Computed values

With a dielectric-dependent hybrid with spin–orbit coupling, we obtain for the Sr<sub>0.5</sub>Ca<sub>0.5</sub>HfO<sub>3</sub>/KNbO<sub>3</sub> interface, (001) orientation, at the in-plane lattice constant of Sr<sub>0.5</sub>Ca<sub>0.5</sub>HfO<sub>3</sub> a VBO (Sr<sub>0.5</sub>Ca<sub>0.5</sub>HfO<sub>3</sub> − KNbO<sub>3</sub>) of -0.617 eV, a calculated band gap of Sr<sub>0.5</sub>Ca<sub>0.5</sub>HfO<sub>3</sub> of 6.492 eV and a calculated band gap of KNbO<sub>3</sub> of 2.819 eV.

Calculations on the GaSb/ZnCdTe (Zn content 81.25%) interface, (110) orientation, at the in-plane lattice constant of InAs with HSE06 with spin–orbit coupling yield a VBO (GaSb − Zn<sub>0.8125</sub>Cd<sub>0.1875</sub>Te) of 0.725 eV, a calculated band gap of GaSb of 0.619 eV and a calculated band gap of Zn<sub>0.8125</sub>Cd<sub>0.1875</sub>Te of 1.803 eV.

With a dielectric-dependent hybrid with spin–orbit coupling, we obtain for the β-(Al<sub>0.375</sub>Ga<sub>0.625</sub>)<sub>2</sub>O<sub>3</sub>/β-(Al<sub>0.25</sub>Ga<sub>0.75</sub>)<sub>2</sub>O<sub>3</sub> interface, (010) orientation, at the in-plane lattice constant of β-Ga<sub>2</sub>O<sub>3</sub> (remark: this method failed a lab check: barrier for holes) a VBO (β-(Al0.375Ga0.625)2O3 − β-(Al0.25Ga0.75)2O3) of -0.062 eV.

With HSE06 with spin–orbit coupling, we obtain for the GaN/AlGaN (Al content 50%) interface, (10−10) orientation, at the in-plane lattice constant of ZnO (remark: this method failed a lab check: barrier for holes) a VBO (GaN − Al<sub>0.5</sub>Ga<sub>0.5</sub>N) of 0.262 eV.

With a dielectric-dependent hybrid with spin–orbit coupling, we obtain for the PbHfO<sub>3</sub>/LaSc<sub>0.25</sub>Lu<sub>0.75</sub>O<sub>3</sub> interface, (001) orientation, at the in-plane lattice constant of La<sub>0.5</sub>Y<sub>0.5</sub>In<sub>0.75</sub>Lu<sub>0.25</sub>O<sub>3</sub> a VBO (PbHfO<sub>3</sub> − LaSc<sub>0.25</sub>Lu<sub>0.75</sub>O<sub>3</sub>) of 0.360 eV, a calculated band gap of PbHfO<sub>3</sub> of 3.582 eV and a calculated band gap of LaSc<sub>0.25</sub>Lu<sub>0.75</sub>O<sub>3</sub> of 6.317 eV.

Calculations on the SrZr<sub>0.25</sub>Hf<sub>0.75</sub>O<sub>3</sub>/LaScO<sub>3</sub> interface, (001) orientation, at the in-plane lattice constant of SrZrO<sub>3</sub> with a dielectric-dependent hybrid with spin–orbit coupling yield a VBO (SrZr<sub>0.25</sub>Hf<sub>0.75</sub>O<sub>3</sub> − LaScO<sub>3</sub>) of -0.504 eV, a calculated band gap of SrZr<sub>0.25</sub>Hf<sub>0.75</sub>O<sub>3</sub> of 6.261 eV and a calculated band gap of LaScO<sub>3</sub> of 6.090 eV.

Calculations on the Ge/Cd<sub>0.4375</sub>Mg<sub>0.5625</sub>S<sub>0.9375</sub>Se<sub>0.0625</sub> interface, (110) orientation, at the in-plane lattice constant of Ge with HSE06 with spin–orbit coupling yield a VBO (Ge − Cd<sub>0.4375</sub>Mg<sub>0.5625</sub>S<sub>0.9375</sub>Se<sub>0.0625</sub>) of 2.404 eV, a calculated band gap of Ge of 0.716 eV and a calculated band gap of Cd<sub>0.4375</sub>Mg<sub>0.5625</sub>S<sub>0.9375</sub>Se<sub>0.0625</sub> of 3.115 eV.

Calculations on the ZnSTe (Te content 56.25%)/AlAs<sub>0.3125</sub>P<sub>0.5625</sub>Sb<sub>0.125</sub> interface, (110) orientation, at the in-plane lattice constant of Ge with HSE06 with spin–orbit coupling yield a VBO (ZnS<sub>0.4375</sub>Te<sub>0.5625</sub> − AlAs<sub>0.3125</sub>P<sub>0.5625</sub>Sb<sub>0.125</sub>) of 0.082 eV, a calculated band gap of ZnS<sub>0.4375</sub>Te<sub>0.5625</sub> of 2.045 eV and a calculated band gap of AlAs<sub>0.3125</sub>P<sub>0.5625</sub>Sb<sub>0.125</sub> of 1.739 eV.

Calculations on β-Al0.25Ga1.75O3/β-Al0.5In0.25Ga1.25O3 on β-Ga2O3(010) with a dielectric-dependent hybrid with spin–orbit coupling (remark: this method failed a lab check: barrier for holes) yield a VBO (β-Al<sub>0.25</sub>Ga<sub>1.75</sub>O<sub>3</sub> − β-Al<sub>0.5</sub>In<sub>0.25</sub>Ga<sub>1.25</sub>O<sub>3</sub>) of -0.069 eV.

Calculations on the Ge/Al<sub>0.125</sub>Ga<sub>0.875</sub>P<sub>0.8125</sub>Sb<sub>0.1875</sub> interface, (110) orientation, at the in-plane lattice constant of Ge with HSE06 with spin–orbit coupling yield a VBO (Ge − Al<sub>0.125</sub>Ga<sub>0.875</sub>P<sub>0.8125</sub>Sb<sub>0.1875</sub>) of 0.684 eV, a calculated band gap of Ge of 0.716 eV and a calculated band gap of Al<sub>0.125</sub>Ga<sub>0.875</sub>P<sub>0.8125</sub>Sb<sub>0.1875</sub> of 1.688 eV.

Calculations on the K<sub>0.5</sub>Ag<sub>0.5</sub>TaO<sub>3</sub>/SrSnO<sub>3</sub> interface, (001) orientation, at the in-plane lattice constant of SrSnO<sub>3</sub> with a dielectric-dependent hybrid with spin–orbit coupling yield a VBO (K<sub>0.5</sub>Ag<sub>0.5</sub>TaO<sub>3</sub> − SrSnO<sub>3</sub>) of 0.743 eV, a calculated band gap of K<sub>0.5</sub>Ag<sub>0.5</sub>TaO<sub>3</sub> of 3.552 eV and a calculated band gap of SrSnO<sub>3</sub> of 4.281 eV.

With a dielectric-dependent hybrid with spin–orbit coupling, we obtain for the SrSnO<sub>3</sub>/Sr<sub>0.5</sub>Pb<sub>0.5</sub>ZrO<sub>3</sub> interface, (001) orientation, at the in-plane lattice constant of SrSnO<sub>3</sub> a VBO (SrSnO<sub>3</sub> − Sr<sub>0.5</sub>Pb<sub>0.5</sub>ZrO<sub>3</sub>) of -1.504 eV, a calculated band gap of SrSnO<sub>3</sub> of 4.281 eV and a calculated band gap of Sr<sub>0.5</sub>Pb<sub>0.5</sub>ZrO<sub>3</sub> of 4.153 eV.